DFT results

LAK on r2SCAN geometries predicts that an H atom (neighbours In at 1.93 Å (which has 5 O), In at 1.96 Å (5 O); nearest O at 2.72 and 2.72 Å) at an O vacancy holding one H (charge +1; as H on metal; the missing O was bonded to 3 In; nearest metals In at 1.9 Å, In at 2.3 Å, In at 2.6 Å, Zn at 3.3 Å and Zn at 3.3 Å) in a-In-Zn-O (cation ratio In:Zn = 1:1) (remark: such values missed their lab check, which had only other elements; a learned potential made the glass; includes a lasting rearrangement of the glass) has a ²H QCC (C_Q) of 0.062 MHz and a quadrupole asymmetry parameter η of 0.06.

RPBE//rev-vdW-DF2 predicts that the reaction Zr(CH3)2Cp2* → Zr(CH3)Cp2* + CH3* on Si-terminated ZrSi2(021) (axes c < a < b) (remark: this method puts whole depositions too far uphill) has a reaction energy E_rxn, non-interacting separate adsorbates of -0.58 eV.

DFT (r2SCAN) gives a Ga atom (bonded to 4 O; 2.92 Å from the defect) at interstitial H (charge -1; as a hydroxyl; nearest metals Zn at 2.5 Å, Zn at 2.6 Å, In at 2.8 Å, Ga at 2.9 Å and Zn at 3.1 Å) in amorphous InGaZnO4 of low density (5.24 g/cm³) (remark: not checked against measurements; a learned potential made the glass; the structure isn't a minimum in HSE06; metals trap two of the electrons, and in HSE06 such forms are almost never as stable as charge +1; without the cell's charged background, about 0.2 eV higher per unit of positive charge; with the core hole its sign may differ) a Ga 1s BE shift (initial state only) vs. mean Ga BE of the defect-free film of 0.27 eV and an initial-state ΔBE(Ga 1s) vs. the same atom without the defect of 0.08 eV.

ωB97M-V//ωB97X-D3(BJ) predicts that the product complex of the gas-phase ligand exchange Ni(tmeda)Cl2 + SiH2I2 → Ni(tmeda)ClI + SiH2ClI (triplet; tmeda: tetramethylethylenediamine) (remark: not checked against measurements) has an enthalpy relative to the separated reactants at 298 K of -55.1 kJ mol⁻¹.